DFT results

With PBEsol+D3, we obtain for BiOF (space group R-3m) (+3% shear strain between [1-100] and [0001]) (remark: doubtful) an electron effective mass of 0.56 m_e.
With LDA, we obtain for BiTeF (space group #186) an electron effective mass of 0.25 m_e.
With r²SCAN, we obtain for CdTiO$_3$ (space group #140) an electron effective mass of 0.34 m_e.
With HSE06, we obtain for NaLa$_2$TlTe$_4$ (space group #10) (remark: doubtful) an electron effective mass of 0.54 m_e.
With HSE06+D3, we obtain for C$_{16}$H$_{11}$BrO (space group #1) (remark: doubtful) an electron effective mass of 6.59 m_e.
Calculations on BN (space group #42) with GFN1-xTB (tight binding) yield an electron effective mass of 0.95 m_e.
Calculations on In$_3$Ga$_5$Se$_5$S$_3$ (space group #156) with r²SCAN+D4 yield an electron effective mass of 0.16 m_e.
Calculations on KInBr$_3$ (space group #146) (using the KInCl$_3$ cell parameters) with r²SCAN+D3(BJ) yield an electron effective mass of 0.42 m_e.
With PBEsol, we obtain for karrooite (MgTi2O5) (space group Cmcm) (+0.8% biaxial strain in the (010) plane) (remark: doubtful) an electron effective mass of 1.67 m_e.
Calculations on tetragonal CaTiO$_3$ perovskite with WC (remark: doubtful) yield an electron effective mass of 0.77 m_e.
Calculations on TlAu$_2$PO$_4$ (space group #121) with PBEsol yield an electron effective mass of 0.48 m_e.
Calculations on Pb$_4$Mg$_2$Se$_5$Te (space group #164) (biaxial ε$_∥$ = +1.2%, (11$\bar{2}$0) plane) with r²SCAN yield an electron effective mass of 0.27 m_e.
Calculations on C4H10 (space group P21/c) (at 2 GPa) with HSE06+D3 (remark: doubtful) yield an electron effective mass of 1.71 m_e.
With r²SCAN, we obtain for InAt (space group #225) an electron effective mass of 0.22 m_e.
Calculations on InAl4N5 (space group Imm2) with r²SCAN yield an electron effective mass of 0.31 m_e.
Calculations on GaOBr (space group Pmmn) with r²SCAN+D3(BJ) yield an electron effective mass of 0.29 m_e.
With HSE06, we obtain for KHF$_2$ (space group #194) (using the TlHF$_2$ cell parameters) an electron effective mass of 0.67 m_e.
With rev-vdW-DF2, we obtain for SrGeCl$_6$ (space group #225) an electron effective mass of 0.45 m_e.
With r²SCAN, we obtain for Na$_3$TaF$_8$ (space group #15) (biaxial ε$_∥$ = +1%, (100) plane) (remark: doubtful) an electron effective mass of 7.47 m_e.
Calculations on Al$_2$GeS (space group #122) (under 4 GPa pressure) with r²SCAN yield an electron effective mass of 0.30 m_e.
Calculations on Mg$_3$Zn$_3$Se$_5$Te (space group #156) with MN15-L yield an electron effective mass of 0.19 m_e.
With PBEsol, we obtain for Pb$_2$Sc$_2$O$_5$ (space group #12) (remark: doubtful) an electron effective mass of 0.84 m_e.
Calculations on C$_4$H$_5$N$_3$Se$_5$ (space group #2) with r²SCAN+D3(BJ) (remark: doubtful) yield an electron effective mass of 1.75 m_e.
Calculations on CS$_2$ (space group #60) with rVV10 (remark: doubtful) yield an electron effective mass of 1.24 m_e.